Calculated properties

Formula	Symmetry	System	Method	Room-temperature resistivity [micro-ohm cm]
ordered NiGa0.25Al0.75	P4/mmm	-	r²SCAN	6.9
Pd3Pt	I4/mmm	fixed Rh3Pt cell	r²SCAN	10.0
ordered ScMg0.5Zn0.5	P4/mmm	-	r²SCAN	41.4
RuNi3Al4	Im-3m	-	r²SCAN	11.5
Zr2AlSi2	Immm	-	PBEsol	21.9
La2ScSi2	Immm	-	r²SCAN	63.5
Ta2SiC	P6_3/mmc	-	PBEsol	15.4
YPdZnSi2	I-4m2	-	r²SCAN	12.4